Calculated properties

anatase IrO2 (I41/amd) by r²SCAN => DOS near EF (about ±0.2 eV) 0.585 states/eV per atom, shear modulus (VRH average) 81.73 GPa, Young's modulus (Voigt–Reuss–Hill average) 217.5 GPa, energy difference ΔE vs. the rutile-type polymorph 318.4 meV atom⁻¹, ν_VRH 0.331, speed of sound (longitudinal, polycrystalline) 5.602 km s⁻¹
La2MgNi2 (P4/mbm, No. 127), (001) in-plane biaxial strain of +2% by PBE (remark: doubtful) => DOS near EF (about ±0.2 eV) 0.828 states/eV per atom
Ag5InSn2 (Pmm2), at 1 GPa by LDA => DOS near EF (about ±0.2 eV) 0.263 states/eV per atom
BiGaGeTe4 (R3m, No. 160), (0001) in-plane biaxial strain of -1% by rev-vdW-DF2 => DOS near EF (about ±0.2 eV) 0.305 states/eV per atom, strain energy 1.252 meV atom⁻¹, average in-plane stress (tensile positive) -0.621 GPa
ReSTe (P6_3mc, No. 186) by LDA => DOS near EF (about ±0.2 eV) 0.748 states/eV per atom
hexagonal close-packed lithium, (11-20) in-plane biaxial strain of +1.2% by optB88-vdW => DOS near EF (about ±0.2 eV) 0.488 states/eV per atom, mean Fermi speed 7.977 10⁵ m/s, strain energy 0.489 meV atom⁻¹, average in-plane stress (tensile positive) 0.319 GPa
Co6TaW (P-6m2, No. 187) by LDA => DOS near EF (about ±0.2 eV) 0.947 states/eV per atom
PbSiTi2 (P-6m2, No. 187), (0001) in-plane biaxial strain of -0.5% by r²SCAN+rVV10 => DOS near EF (about ±0.2 eV) 0.566 states/eV per atom
As2OsPb (R3m, No. 160), at a pressure of 4 GPa by BLYP => DOS near EF (about ±0.2 eV) 0.881 states/eV per atom, mean Fermi speed 3.348 10⁵ m/s
HfSeTe (P-6m2), -1.5% biaxial strain in the (0001) plane, other dimensions held by r²SCAN+rVV10 => DOS near EF (about ±0.2 eV) 0.262 states/eV per atom
A15 niobium-germanium, (110) in-plane biaxial strain of -2% by LDA => DOS near EF (about ±0.2 eV) 1.254 states/eV per atom, strain energy 13.35 meV atom⁻¹, average in-plane stress (tensile positive) -6.804 GPa
GePd2Si (Pmc2_1, No. 26) by PBE => DOS near EF (about ±0.2 eV) 0.297 states/eV per atom
antiperovskite CFe3Zn by PBEsol => DOS near EF (about ±0.2 eV) 0.696 states/eV per atom, spin polarisation near the Fermi level -71.19 %, shear modulus (VRH average) 117.2 GPa, Young's modulus (Voigt–Reuss–Hill average) 302.6 GPa, C44 90.97 GPa, highest spin magnetic moment among all atomic sites 1.426 Bohr magnetons
O3TiY (Pm-3m, No. 221) by LDA => DOS near EF (about ±0.2 eV) 0.365 states/eV per atom
CuLa (Pm-3m, No. 221), in the LaAg lattice by vdW-DF-C09 => DOS near EF (about ±0.2 eV) 1.049 states/eV per atom, mean Fermi speed 4.488 10⁵ m/s
PtSe4Ta (P2/m, No. 10) by optB86b-vdW => DOS near EF (about ±0.2 eV) 0.555 states/eV per atom
AgAu2Cu2In (I4mm, No. 107) by PBEsol => DOS near EF (about ±0.2 eV) 0.343 states/eV per atom
Ni2CuAl3 (P4mm), +2.4% uniaxial strain along [001] by LAK => DOS near EF (about ±0.2 eV) 0.343 states/eV per atom
FeV3 (Fm-3m, No. 225) by PBEsol => DOS near EF (about ±0.2 eV) 0.648 states/eV per atom, mean Fermi speed 3.934 10⁵ m/s
Si2CGe (Pmn21), +3.6% shear strain between [001] and [010] by GFN1-xTB (tight binding) => DOS near EF (about ±0.2 eV) 0.059 states/eV per atom, strain energy 6.053 meV atom⁻¹, shear component of the stress tensor 3.328 GPa
Ag2Ba2BiP (P-6m2, No. 187), (11-20) in-plane biaxial strain of +1.5% by r²SCAN+D3(BJ) (remark: doubtful) => DOS near EF (about ±0.2 eV) 0.060 states/eV per atom
NbO4V (Cmmm, No. 65) by PBEsol => DOS near EF (about ±0.2 eV) 0.571 states/eV per atom, spin polarisation near the Fermi level 82.51 %, highest spin magnetic moment among all atomic sites 1.486 Bohr magnetons
Ag2Al4PdZn (Amm2, No. 38) by PBEsol => DOS near EF (about ±0.2 eV) 0.238 states/eV per atom
FeRuZn2 (P4/mmm, No. 123), at a pressure of 6 GPa by PBE => DOS near EF (about ±0.2 eV) 0.686 states/eV per atom, mean Fermi speed 3.859 10⁵ m/s, spin polarisation near the Fermi level -50.87 %, highest spin magnetic moment among all atomic sites 2.533 Bohr magnetons
As4Ge2MgSn (Cm, No. 8) by r²SCAN (remark: doubtful) => DOS near EF (about ±0.2 eV) 0.087 states/eV per atom
C5NbTa2Ti2 (C2/m, No. 12), (100) in-plane biaxial strain of +1.5% by PBE => DOS near EF (about ±0.2 eV) 0.340 states/eV per atom, strain energy 8.579 meV atom⁻¹, average in-plane stress (tensile positive) 8.774 GPa
alpha-molybdenum disilicide by PBE => DOS near EF (about ±0.2 eV) 0.087 states/eV per atom
MoW (Cmmm, No. 65), (100) in-plane biaxial strain of -3% by LDA (VWN) => DOS near EF (about ±0.2 eV) 0.556 states/eV per atom
TiTaSi4 (Amm2), +1.5% biaxial strain in the (001) plane, other dimensions held by PBE => DOS near EF (about ±0.2 eV) 0.451 states/eV per atom
TiCoNiSi6 (P3m1), -1% uniaxial strain along [11-20] by LDA => DOS near EF (about ±0.2 eV) 0.272 states/eV per atom
AlCuTa2 (Pmmm, No. 47) by PBE => DOS near EF (about ±0.2 eV) 0.538 states/eV per atom, shear modulus (VRH average) 67.43 GPa, Young's modulus (Voigt–Reuss–Hill average) 178.2 GPa, polarization-averaged intraband plasma energy 4.660 eV, product of resistivity and electron mean free path, averaged over directions 12.18 10⁻¹⁶ Ω m², ν_VRH 0.321
C2Nb4PS (P-6m2, No. 187), (0001) in-plane biaxial strain of -2.4% by SCAN => DOS near EF (about ±0.2 eV) 0.391 states/eV per atom